crystal	space group	system	method	calculated energy gap [eV]
MgCu₂Se₂(101̄1)	R3̄m	10.0 Å thin film	HSE06	1.41